SbAs3 (Fdd2)
functional: rev-vdW-DF2
volume per atom: 24.1 Å³/atom